{"formula": "orthorhombic RbIn3O5", "sg": "Pnma", "xc": "r2SCANh", "formation energy [eV per atom]": -1.8}
{"formula": "tetragonal Sc4NbN5", "sg": "I4/m", "xc": "DFT (r2SCAN)", "formation energy [eV per atom]": -2.0}
{"formula": "tetragonal HfRh2Au", "sg": "P4/mmm", "xc": "DFT (r2SCAN)", "formation energy [eV per atom]": -0.8}
{"formula": "hexagonal ordered Hf0.2Zr0.8N", "sg": "P63/mmc", "xc": "DFT (r2SCAN)", "formation energy [eV per atom]": -1.9}
{"formula": "rhombohedral Bi6NbO12", "sg": "R-3", "xc": "DFT (PBEsol)", "formation energy [eV per atom]": -1.5}
{"formula": "rhombohedral CuGeAsTe", "sg": "R3m", "xc": "DFT (r2SCAN)", "formation energy [eV per atom]": -0.1}
{"formula": "hexagonal YbHg2", "sg": "P6/mmm", "xc": "DFT (r2SCAN)", "formation energy [eV per atom]": -0.5}
{"formula": "orthorhombic Nb4BeC2", "sg": "Cmcm", "xc": "DFT (r2SCAN)", "formation energy [eV per atom]": -0.5}